According to r2SCAN+rVV10, the (11-1) surface of VO2 in P21/c has an ionization potential (IP) of 5.5 eV.